Simulation summary

According to PBEsol, LaYTi2O6 (space group P4/mmm) (at 9 GPa) has a relative change in volume ΔV/V0 of -3.983 %.
At the PBE level, MgNb2O9PbSr2 (space group P-3m1, #164) (at 15 GPa) shows a relative change in volume ΔV/V0 of -8.545 %.